MoSSe (P3m1), -0.5% equibiaxial strain in (0001) / PBE+D3(BJ) / E_strain: 0.831 meV/atom / average in-plane stress (tensile positive): -1.279 GPa
HfZrSn2Se8, sheet, +1.2% uniaxial strain along a shortest lattice vector / LDA / E_strain: 0.745 meV/atom / uniaxial stress (tension positive): 0.663 N/m